a slab model of the tetragonal HfO2 (101) surface (P42/nmc, free-standing, 5 cation layers) (indexing cell 3.6 Å × 3.6 Å × 5.2 Å, HF uptake of 1 per 45 Å² per side) was studied in PBEsol on r²SCAN+rVV10 geometries (remark: not checked against measurements; sensitive to the arrangement of H), where its magnitude of the vacuum potential step across the slab equals 0.00 eV.

Tricarbonyl(cycloheptatriene)molybdenum adsorbed on a full inhibitor layer of butanethiol (bound by BuSH → C4H9S* + ½ H2; 5.6 per nm²) on bare TiN(100) slab (in-plane cell area 1.78 nm², pressure of the gas 10 Pa) was studied in transition-state theory on optB88-vdW//r²SCAN+rVV10 (remark: not checked against measurements; its electronic state is in doubt; the reference layer relaxed to a lower form; with estimated vibrations), where its common logarithm of the fraction of sites occupied by the intact molecule at equilibrium at 250 °C, disregarding reactions equals -9.2.

Within ωB97M-V/SMD//B3LYP-D4, the aqueous cleavage of the Si-O bond of SiF3-OH by OH⁻ (3 additional explicit H₂O, etchant at 1 mol L⁻¹, associative reaction path) (remark: this method missed its lab check) is found to have a ΔG(INT3, adduct) vs. separated reactants at 25 °C of -43.5 kJ/mol, a Gibbs free energy change at 25 °C on going from the separated reactants to transition state 4 (breaking of the Si-O bond) of -42.2 kJ/mol and a free energy of the product complex with respect to the isolated reactants at 25 °C of -77.3 kJ/mol.

Within LAK on r²SCAN geometries, an O atom (neighbours Ga at 1.87 Å (which has 5 O), Zn at 1.92 Å (4 O), In at 2.04 Å (5 O); 2.71 Å from the defect) at an O vacancy (charge 0; the missing O was bonded to 1 In and 2 Ga; nearest metals In at 1.6 Å, Ga at 1.7 Å, Ga at 2.1 Å, Ga at 3.5 Å and Ga at 3.7 Å) in amorphous oxide with a metal composition of In:Ga:Zn = 1:2:1 (remark: such values missed their lab check; a learned potential made the glass) is found to have a C_Q(¹⁷O) of 4.90 MHz and an asymmetry ηQ of the quadrupole coupling tensor of 0.63.

Within ωB97M-V/SMD//B3LYP-D4, Si-H oxidation of SiH3-H by H2O2(aq) (concerted oxidation with 3 additional explicit waters, etchant concentration 1 mol L⁻¹) (remark: this method missed its lab check) is found to have an electronic energy of the pre-reaction complex with respect to the separated reactants of -10.9 kJ/mol, an electronic energy of the transition state relative to the separated reactants (Si-O forms, H-O forms, Si-H breaks and O-O breaks) of 102.9 kJ/mol and an electronic energy ΔE of the product complex referenced to the free reactants of -444.5 kJ/mol.

W_3 on β-Mo2N-structured tetragonal W2N(001), bare surface (lowest-lying isomer found, unreacted with the support) was studied in RPBE (remark: the same calculation in r2SCAN+rVV10 missed its lab check; rests on an intact structure that is metastable against reacting with the surface; the surface is metastable, as it has a lower form), where its Eb/n relative to isolated adatoms (positive = attractive) equals 0.58 eV, its E_(N−1) + E1 − EN (adsorbed clusters and isolated adatom) equals 1.37 eV, its E/atom above the bulk metal equals 1.92 eV and its binding energy per atom relative to free atoms (positive = bound) equals 5.74 eV.

Within ωB97X-D3(BJ), gaseous TeO(OH)2⁺ (doublet, cation of: dihydroxooxotellurium) is found to have a Hirshfeld partial charge on tellurium of 1.04 e, a Hirshfeld charge on the terminal O atom bonded to the central Te of -0.07 e, a minimum Hirshfeld charge of any OH ligand of 0.01 e, a highest Hirshfeld charge on an OH ligand of 0.02 e, a net Hirshfeld spin population at the Te site of 0.04 and an integrated spin density on the monoatomic O ligand of the central Te (Hirshfeld partitioning) of 0.92.

the elementary step CH3CH2CH2CH2* + * → CH3CH2CHCH2* + H* on Ir(211) was studied in harmonic transition-state theory on rev-vdW-DF2 (remark: this method missed its lab check on barriers), where its log10 k_fwd (s⁻¹) at 200 °C equals 12.0, its log10 k_fwd (s⁻¹) at 300 °C equals 12.1, its log10 k_fwd (s⁻¹) at 400 °C equals 12.2 and its log10 of the backward rate constant in site⁻¹ s⁻¹ at 300 °C and unit coverages equals 4.2.

The Sc(Si) defect in sinoite (Si2ON2) (dopant-favourable growth limit, (Δμ_Sc, Δμ_Si) = (-3.87, -1.6) eV with respect to the elements) was studied in r²SCAN with HSE06 band edges (remark: not converged with the cell's size; not checked against measurements), where its formation energy at the VBM for charge state -1 equals 5.70 eV, its formation energy at the VBM for charge state -2 equals 12.49 eV and its defect formation enthalpy with the Fermi energy at midgap equals 2.39 eV.

Within HSE06 ΔSCF on r²SCAN+rVV10 geometries, a C atom (in C2H6N; bonded to 3 H and N; one of 2 alike) of reacted Sn(NMe2)4 (split into C6H19N3Sn (with H from the slab, on Si) and C2H6N (on Si)) on (2×1)-reconstructed Si(100) surface with one Si–OH and one Si–H per dimer, all Si–OH on the same side of the row (coverage 0.85 × 10¹⁴ cm⁻²) (remark: not checked against measurements; other products may be lower) is found to have a C 1s XPS peak shift in binding energy, referenced to the C site bonded to 3 H and N in the gas-phase TDMASn precursor of -0.97 eV.

Within TASK on r²SCAN geometries, InAs (F-43m) with Zn on 3.12% of the In sites (5.6×10²⁰ cm⁻³) (periodic array of neutral dopants, at the undoped r2SCAN+rVV10 lattice, no spin-orbit coupling) (remark: the same calculation in HSE06 missed its lab check) is found to have a rigid-band blue shift of the absorption edge of the undoped host at the same hole density of 0.365 eV, an optical hole mass with EF shifted rigidly in the undoped host bands to give the same hole count of 0.460 m_0 and a bare plasma frequency ωp of the pristine host under rigid-band p-type doping to the same carrier density of 1.29 eV.

Interstitial Zr in Zr4Al3 (P6/mmm) (having pushed one Al off its site) was studied in r²SCAN + defect scattering theory (remark: not checked against measurements; less reliable, as a host atom has left its site), where its direction-averaged residual resistivity per atomic percent in the dilute limit equals 89.8 μΩ cm per at.%, its a-axis residual resistivity per atomic percent in the dilute limit equals 115 μΩ cm per at.% and its c-axis residual resistivity per atomic percent in the dilute limit equals 39.8 μΩ cm per at.%.

The etch step (*O)SiF3 + HF(g) + HF(g) → *OH + HF(g) + SiF4(g) (HF breaking the last Si-O back bond, with a second HF as the proton's relay; once the site has reacted with 1 HF) on fluorine-terminated (0001) surface of α-quartz SiO2 (9.7 F atoms per nm²) (supercell cross-section 1.44 nm²) was studied in HSE06-D3(BJ)//r²SCAN+rVV10 (remark: one edge is a state of the slab's back; the saddle covers only a later part of the step), where its calculated band gap of the thin slab at the transition state, including surface states equals 7.36 eV.

atomic S adsorbed on fluorinated α-Al2O3(0001), with 15.3 bridging F per nm² (coverage 0.73 per nm²) was studied in r²SCAN+rVV10, where its total Bader charge summed over the adsorbate atoms, net of nuclear charge equals 0.01 e, its vacuum level shift upon adsorption equals 0.02 eV and its magnitude of the net Hirshfeld spin moment on the adsorbate equals 1.95 Bohr magnetons.

Within harmonic transition-state theory on RPBE//rev-vdW-DF2, the reaction Ru(C6H6)(chd)* → Ru(C6H6)* + chd* on Ru(0001) (chd: 1,3-cyclohexadiene) (remark: the path may rise further; only an estimate, as no saddle converged; the reactant is unbound in this method, so this means little) is found to have a log10 k_fwd (s⁻¹) at 200 °C of -3.7, a log10 k_fwd (s⁻¹) at 300 °C of -0.8 and a log10 k_fwd (s⁻¹) at 400 °C of 1.3.

Within r²SCAN+rVV10, one H2O molecule in a-SiBCN containing 8 at.% H (Si28B24N54C8H10 cell) (TS structure at the bottleneck window of one cell, a ring made up of 3 Si, 4 B, 1 C and 6 N, centered 1.63 Å from the nearest atom of the guest-free glass, shortest contact r(H···N) = 1.64 Å) (remark: the glass is a bond-switching model; for the intact gas, which may also react with the glass) is found to have a molecular Bader charge of -0.07 e, a max. bond length (molecule) of 0.982 Å, a maximum host-atom displacement of 0.64 Å and an energy cost of deforming the glass of 0.51 eV.